Simulation summary

Crystal & Symmetry & Case & Functional & Remark & ΔE$_{sub}$ [eV] \\
\hline
A15 SnTa$_{3}$ & - & $\mathrm{Ir_{Sn}}$ defect, substituted fraction x = 1/8 & HSE06 & - & -1.1 \\
Al$_{7}$GaP$_{8}$ & P$\bar{4}$2m & $\mathrm{Hg_{Al}}$ defect (site 2 of 4), substituted fraction x = 1/14 & PBEsol+D3(BJ) & doubtful: it includes the strain energy of another functional's geometry & 2.2 \\